orthorhombic HfCa₂O₄ in No. 55 / PET-MAD corrected by r2SCAN, by classical dynamics at 300 K / α_L(300 K) from MD with a DFT-corrected MLIP 11.7 ppm/K
cubic FeErF₆ in No. 225 / PET-OMat corrected by r2SCAN, by classical dynamics at 300 K / α_L(300 K) from MD with a DFT-corrected MLIP 7.3 ppm/K
cubic MnZrF6 in Fm-3m / PET-OMat corrected by r2SCAN, by classical dynamics at 300 K / α_L(300 K) from MD with a DFT-corrected MLIP -4.7 ppm/K